Within RPBE on rescaled r2SCAN geometries, a self-supporting film (orientation (111), thickness 1.42 nm) of ScAl<sub>3</sub> [Pm-3m] (6 ML thick) (remark: this method missed its lab check on elements' work functions) is found to have a Φ of 4.21 eV. Within RPBE on rescaled r2SCAN geometries, a self-supporting film (orientation (111), thickness 0.73 nm) of Mo [Im-3m] (slab of 8 atomic layers, ordered Cl adlayer (5.8 atoms/nm²) on the top surface) (remark: this method missed its lab check on elements' work functions) is found to have a WF (avg. of top and bottom faces) of 4.12 eV. Within rev-vdW-DF2, an adlayer of EtCp on Co/Si-terminated CoSi2(110) (1.62 nm² cell) is found to have a work function of the adsorbate-covered surface at 0.6 per nm² of 4.53 eV, a Bader net charge per adsorbed species (mean) at 0.6/nm² of -0.57 e, a work function of the adsorbate-covered surface at 1.2 per nm² of 3.95 eV, a Bader net charge per adsorbed species (mean) at 1.2/nm² of -1.15 e, a work function of the adsorbate-covered surface at 1.9 per nm² of 3.67 eV and a Bader net charge per adsorbed species (mean) at 1.9/nm² of -1.22 e. an adlayer of NH2 on Si-terminated tetragonal WSi2(112) (1.24 nm² cell) was studied in rev-vdW-DF2 (remark: the surface itself rearranges), where its work function of the adsorbate-covered surface at 9.6 per nm² equals 2.67 eV, its Bader net charge per adsorbed species (mean) at 9.6/nm² equals -0.77 e, its work function of the adsorbate-covered surface at 11.3 per nm² equals 2.60 eV, its Bader net charge per adsorbed species (mean) at 11.3/nm² equals -0.77 e, its work function of the adsorbate-covered surface at 12.9 per nm² equals 2.50 eV and its Bader net charge per adsorbed species (mean) at 12.9/nm² equals -0.77 e. Within r2SCAN+rVV10, the NiAl(110) surface carrying 13.0 adsorbed hydrogen atoms per nm², with no adsorbates beforehand (lateral cell area of 0.92 nm²) (remark: this method missed its lab check on level shifts) is found to have an electron work function of 4.49 eV and a ΔWF vs. unmodified surface of -0.38 eV. an adlayer of atomic H on Al/Ir-terminated IrAl(110) (1.02 nm² cell) was studied in rev-vdW-DF2, where its work function of the adsorbate-covered surface at 7.8 per nm² equals 5.13 eV, its Bader net charge per adsorbed species (mean) at 7.8/nm² equals -0.15 e, its work function of the adsorbate-covered surface at 11.7 per nm² equals 4.78 eV, its Bader net charge per adsorbed species (mean) at 11.7/nm² equals -0.18 e, its work function of the adsorbate-covered surface at 13.7 per nm² equals 4.36 eV and its Bader net charge per adsorbed species (mean) at 13.7/nm² equals -0.20 e. IrSi(011) (Si termination, axes b < a < c) with a NH<sub>2</sub> adlayer (simulation cell of 1.57 nm² in the surface plane) was studied in rev-vdW-DF2 (remark: the surface itself rearranges), where its work function of the adsorbate-covered surface at 13.3 per nm² equals 2.66 eV and its Bader net charge per adsorbed species (mean) at 13.3/nm² equals -0.67 e. Within rev-vdW-DF2, cyclopentadienyl adsorbates on rhodium (211) (simulation cell of 1.07 nm² in the surface plane) (remark: a forced packing, past saturation) is found to have a work function of the adsorbate-covered surface at 4.7 per nm² of 4.31 eV and a Bader net charge per adsorbed species (mean) at 4.7/nm² of -0.24 e.